DFT results

Crystal & Symmetry & Case & Method & Remark & Result \\
\hline
tetragonal ordered ZnSe$_{0.25}$Te$_{0.75}$ & P$\bar{4}$m2, No. 115 & neutral V$_\text{Se}$, pure-element reservoirs, 32-atom supercell & MACE-MPA-0 (machine-learned potential) & - & E$_{f}$ 3.12 eV \\
orthorhombic WVO$_{4}$ (010) surface & Cmmm, No. 65 & 10.1 Å thick film & PBE & doubtful: it includes the strain energy of another functional's geometry & E$_{surf}$ 0.86 J m⁻² \\
orthorhombic Mn$_{2}$CoO$_{3}$ (001) surface & Immm, No. 71 & 17.8 Å thick film & PET-OMat-S (machine-learned potential) & - & E$_{surf}$ 1.19 J m⁻² \\
Cs2AgInCl6 double perovskite & Fm-3m & neutral Ag-on-Cs antisite, 30-atom cell & PBE & - & average outward relaxation of the first-neighbor shell around the defect 0.008 Å; greatest distance moved by any host atom 0.306 Å \\
cubic aluminum nitride & F$\bar{4}$3m, No. 216 & neutral V$_\text{Al}$, Al-rich limit, 54-atom supercell & MACE-MPA-0 (machine-learned potential) & - & E$_{f}$ 8.10 eV \\
SiSn & R3m & - & PBEsol & - & density of states N(E) averaged over approximately E$_{F}$ ± 0.4 eV 0.143 states/eV per atom \\
hexagonal rhodium & P6$_{3}$/mmc, No. 194 & neutral O$_\text{i}$, pure-element reservoirs, 36-atom supercell & MACE-MPA-0 (machine-learned potential) & - & E$_{f}$ 1.77 eV \\
orthorhombic Ba$_{2}$OI$_{2}$ & Ibam, No. 72 & - & PBE+D3 & doubtful & effective mass of electrons 0.57 m_e \\
tetragonal HfScZr$_{2}$Cu$_{4}$Si$_{8}$ & I4mm, No. 107 & - & LDA & doubtful: it includes the strain energy of another functional's geometry & formation energy from the elements -0.55 eV atom⁻¹ \\
Sn2GeSi & Cm & (010) surface, 11.0 Å film & LDA & doubtful & density of states N(E) averaged over approximately E$_{F}$ ± 0.2 eV 0.355 states/eV per atom \\
Ni3In2Sb2 & C2/m & (001) surface, 5.1 Å film & WC & - & density of states N(E) averaged over approximately E$_{F}$ ± 0.2 eV 0.616 states/eV per atom \\
trigonal magnesium germanium nitride & P3m1, No. 156 & In$_\text{Ge}$, 1 out of 9 & HSE03 & - & total spin moment per cell 1 μ_B; largest atomic spin magnetic moment 0.338 μ_B \\
trigonal InGaNAs & P3m1, No. 156 & - & r2SCAN & - & density of states N(E) averaged over approximately E$_{F}$ ± 0.4 eV 0.077 states/eV per atom \\
orthorhombic ordered Sn$_{0.5}$Si$_{0.5}$O$_{2}$ (010) surface & Cmmm, No. 65 & 9.7 Å thick film & PW91 & - & ionization energy 6.88 eV \\
trigonal ordered CuIn$_{0.5}$Ga$_{0.5}$O$_{2}$ & P$\bar{3}$m1, No. 164 & - & PBE & - & calculated width of the largest electronic gap close to E$_{F}$ 0.325 eV; calculated energy of the lowest unoccupied state relative to the highest occupied state 0.325 eV \\
WMoSe4 & P-1 & Bi substituting for Mo, 1 in 4 & r2SCAN+rVV10 & - & largest atomic spin magnetic moment 0.383 μ_B \\